DFT results

aminated monoclinic HfO2(001), with 3.8 bridging NH2 and 3.8 bridging OH per nm², then modified (added HCl: 5.7 per nm²), recoil ejection of NH4 from the surface, 1.06 nm² cell at 0 K, NH4 (no covalent bonds to the surface, N 0.54 Å under the highest atom) kicked as a whole along the outward normal | r2SCAN meta-GGA | average intra-group N-H bond length before the kick: 1.04 angstrom | H-Cl distance at its nearest contact with the surface (before the kick): 1.88 Å | net Bader charge on the group before the kick: 0.79 e | QTAIM charge of the kicked N atom prior to the kick: -1.31 e